Calculated properties

When LuAlO3 (I4/mcm) is calculated with DFT (PBE), the calculated density is 8.329 g cm⁻³, the average nearest-neighbor distance ⟨dNN⟩ is 1.955 angstrom, the length of lattice vector a is 5.200 angstrom, the unit cell dimension c is 7.371 angstrom and the average Lu-site bond length (8 nearest neighbors) is 2.440 angstrom. In experiments on LuAlO3 (perovskite, Pnma), the density is 8.34 g/cm³ (single crystal).
We ran DFT (PBEsol) on iron arsenide (Fm-3m, No. 225) (remark: not the ground state) and found that its calculated density is 7.483 g cm⁻³, its average nearest-neighbor distance ⟨dNN⟩ is 2.439 angstrom, its length of lattice vector a is 4.878 angstrom and its smallest separation between any iron atom and another atom is 2.439 angstrom. As measured, FeAs (Pnma) has a density of 7.83 g/cm³ (298 K).
We ran DFT (r2SCAN) on Ga2Al3N4As (Imm2) and found that its calculated density is 4.580 g cm⁻³, its average nearest-neighbor distance ⟨dNN⟩ is 1.983 angstrom, its length of lattice vector a is 3.289 angstrom, its lattice parameter b is 3.292 angstrom, its unit cell dimension c is 23.53 angstrom and its average N-site bond length (4 nearest neighbors) is 1.952 angstrom.
When MoCrAlC (molybdenum chromium aluminum carbide) (P6_3mc, No. 186) is calculated with DFT (PBEsol), the calculated density is 6.490 g cm⁻³, the average nearest-neighbor distance ⟨dNN⟩ is 2.165 angstrom, the length of lattice vector a is 2.913 angstrom, the unit cell dimension c is 13.02 angstrom and the average Mo-site bond length (3 nearest neighbors) is 2.098 angstrom.
We ran DFT (PBEsol) on arsenic (Pm-3m, No. 221) and found that its calculated density is 6.376 g cm⁻³, its average nearest-neighbor distance ⟨dNN⟩ is 2.692 angstrom, its length of lattice vector a is 2.692 angstrom and its average As-site bond length (6 nearest neighbors) is 2.692 angstrom. When As (grey, R-3m) is measured, the density is 5.727 g/cm³ (298 K).
When HgGaTe2 (R-3m) is calculated with DFT (PBEsol), the calculated density is 8.489 g cm⁻³, the average nearest-neighbor distance ⟨dNN⟩ is 2.911 angstrom, the length of lattice vector a is 4.133 angstrom and the average Hg-site bond length (6 nearest neighbors) is 3.039 angstrom. Measurements on HgGaTe2 (tetragonal) find a density of 7.3 g/cm³.
When PdReS4 (palladium rhenium sulfide) (Imma, No. 74) is calculated with DFT (PBEsol), the calculated density is 6.092 g cm⁻³, the average nearest-neighbor distance ⟨dNN⟩ is 2.372 angstrom, the length of lattice vector a is 6.244 angstrom, the lattice parameter b is 7.166 angstrom, the unit cell dimension c is 10.26 angstrom and the average Re-site bond length (6 nearest neighbors) is 2.367 angstrom.
When MnSb (P63/mmc) is calculated with DFT (PBEsol), the calculated density is 7.810 g cm⁻³, the average nearest-neighbor distance ⟨dNN⟩ is 2.676 angstrom, the length of lattice vector a is 3.990 angstrom, the unit cell dimension c is 5.451 angstrom and the average Sb-site bond length (6 nearest neighbors) is 2.676 angstrom. When it is measured, the density is 6.9 g/cm³ and a = 4.15, c = 5.78 Å (NiAs type).
When CdMgS2 (cadmium magnesium sulfide) (R3m, No. 160) is calculated with DFT (PBEsol), the calculated density is 3.519 g cm⁻³, the average nearest-neighbor distance ⟨dNN⟩ is 2.474 angstrom, the length of lattice vector a is 4.074 angstrom, the unit cell dimension c is 39.56 angstrom and the average Mg-site bond length (4 nearest neighbors) is 2.460 angstrom.
When C3Si3N8 (R-3m, No. 166) is calculated with DFT (PBEsol), the calculated density is 4.074 g cm⁻³, the average nearest-neighbor distance ⟨dNN⟩ is 1.619 angstrom, the length of lattice vector a is 5.137 angstrom, the unit cell dimension c is 12.43 angstrom and the C-site bond distance averaged over the first neighbor shell is 1.656 angstrom.
We ran DFT (PBE) on C15 LaNi2 (Fd-3m, No. 227) (ε_biax = -4.5% in the (001) plane) and found that its calculated density is 8.796 g cm⁻³, its average nearest-neighbor distance ⟨dNN⟩ is 2.644 angstrom, its shortest Ni–X distance (X in the first shell) is 2.490 angstrom, its longest Ni bond length in the first coordination shell is 2.628 angstrom and its lattice strain perpendicular to the (001) planes is 5.785 %.
We ran DFT (PBEsol) on intermetallic Nb3W3Co6Cu (Cm, No. 8) and found that its calculated density is 12.35 g cm⁻³, its average nearest-neighbor distance ⟨dNN⟩ is 2.472 angstrom, its length of lattice vector a is 8.214 angstrom, its lattice parameter b is 4.776 angstrom, its unit cell dimension c is 8.970 angstrom and its lattice parameter β (conventional cell) is 107.6 deg.
We ran DFT (PBEsol) on silver gallium telluride (R-3m, No. 166) and found that its calculated density is 7.543 g cm⁻³, its average nearest-neighbor distance ⟨dNN⟩ is 2.873 angstrom, its length of lattice vector a is 4.072 angstrom, its unit cell dimension c is 19.90 angstrom and its average Ag-site bond length (6 nearest neighbors) is 2.886 angstrom. In experiments on AgGaTe2 (chalcopyrite, I-42d), the density is 6.05 g/cm³ (X-ray).
When Ni2RuGe (nickel ruthenium germanide) (Fm-3m, No. 225) is calculated with DFT (PBE), the calculated density is 9.642 g cm⁻³, the average nearest-neighbor distance ⟨dNN⟩ is 2.534 angstrom, the length of lattice vector a is 5.853 angstrom and the average Ru-site bond length (8 nearest neighbors) is 2.534 angstrom.
When Au3Cd3AlAs (gold cadmium aluminum arsenide) (Pmm2, No. 25) is calculated with DFT (PBEsol), the calculated density is 11.60 g cm⁻³, the average nearest-neighbor distance ⟨dNN⟩ is 2.796 angstrom, the length of lattice vector a is 2.982 angstrom, the lattice parameter b is 10.06 angstrom, the unit cell dimension c is 4.913 angstrom and the Au-site bond distance averaged over the first neighbor shell is 2.963 angstrom.
We ran DFT (PBEsol) on barium antimonate (P-31m, No. 162) and found that its calculated density is 5.538 g cm⁻³, its average nearest-neighbor distance ⟨dNN⟩ is 2.087 angstrom, its length of lattice vector a is 5.340 angstrom, its unit cell dimension c is 5.790 angstrom and its average Ba-site bond length (6 nearest neighbors) is 2.708 angstrom. As measured, it has a = 5.3, c = 5.75 Å (PbSb2O6 type).